Within TASK, an O vacancy near the interface of amorphous HfO₂ on monolayer MoS₂ (1.1 Å into the a-HfO₂ from interface 1) (remark: one site in one model; one charge is only metastable; the defect moves or rebonds away from this site; a lower structure may be missing; the same calculation in HSE06 missed its lab check) is found to have a transition level above valence band of monolayer MoS2 (+2/0) of 2.93 eV.
an S vacancy near the interface of amorphous SiO₂ on monolayer MoS₂ (1.5 Å from interface 1, on the MoS₂ monolayer side) was studied in TASK (remark: one site in one model; includes a wider rearrangement of the stack; a broken-symmetry spin state; the same calculation in HSE06 missed its lab check), where its transition level above valence band of monolayer MoS2 (0/-1) equals 1.44 eV.
an S vacancy near the interface of amorphous Al2O3 on monolayer MoS2 (1.5 Å into the monolayer MoS2 from interface 2, at a site bonded to 3 Mo) was studied in r2SCAN+rVV10 (remark: one site in one model; one charge is only metastable; a nearby site is lower; a lower state of another sort isn't counted; a broken-symmetry spin state; the same calculation in HSE06 missed its lab check), where its transition level above valence band of monolayer MoS2 (-1/-2) equals 1.90 eV.
Within HSE06+D3(BJ), a V_S defect in the vicinity of the interface between hBN and the MoS₂ monolayer (in monolayer MoS₂, 1.5 Å from interface 2, coordinated by 3 Mo) (remark: one site in one model; one charge is only metastable; not converged with the cell's size; a broken-symmetry spin state; this method missed its lab check) is found to have a transition level above valence band of monolayer MoS2 (-1/-2) of 2.20 eV, a transition level below conduction band of monolayer MoS2 (-1/-2) of -0.08 eV, a transition level above valence band of h-BN (-1/-2) of 2.60 eV and a transition level below conduction band of h-BN (-1/-2) of 2.92 eV.